compound	case	functional	remark	result
amorphous InGaZnO4 with a low mass density of 4.75 g cm⁻³	In atom (bonded to 5 O at 2.07 to 2.27 Å), quenched sample no. 3, free of defects	HSE06 on r2SCAN geometries	such values missed their lab check, which had only other elements; a learned potential made the glass	¹¹⁵In quadrupole coupling C_Q (eQV_zz/h) -231 MHz
non-crystalline In2O3	In atom (with a share of the trapped electrons; neighbours O at 2.18, 2.19, 2.20 and 2.25 Å; nearest metal In at 3.04 Å; 2.29 Å from the defect) at interstitial H (charge -1; as a hydroxyl; nearest metals In at 2.3 Å, In at 2.6 Å, In at 2.7 Å, In at 2.8 Å and In at 3.0 Å)	LAK on r2SCAN geometries	such values missed their lab check, which had only other elements; a learned potential made the glass; it may ionize in a larger cell; metals trap two of the electrons, and in HSE06 such forms are almost never as stable as charge +1; includes a lasting rearrangement of the glass	¹¹⁵In quadrupole coupling C_Q (eQV_zz/h) -125 MHz; EFG asymmetry parameter η 0.56